Bi2GeTe4 (space group R-3m) was studied in Meep, on r²SCAN+rVV10 with the gap of HSE06, where its efficiency of a flat lens's zone at 633 nm equals 12.5 %. K2TiO3 (space group Cmcm) was studied in Meep, on r²SCAN with the gap of HSE06, where its efficiency of a flat lens's zone at 633 nm equals 16.7 %. BiGeTe3 (space group No. 162) was studied in Meep, on r²SCAN+rVV10 with the gap of HSE06, where its efficiency of a flat lens's zone at 633 nm equals 9.6 %. Within Meep, on r²SCAN+rVV10 with the gap of HSE06, CdAl4Sb4S (space group R3m) is found to have an efficiency of a flat lens's zone at 633 nm of 43 %. the lead lanthanum oxide Pb4La2O7 (space group No. 2) was studied in Meep, on r²SCAN+rVV10 with the gap of HSE06, where its efficiency of a flat lens's zone at 633 nm equals 48.4 %.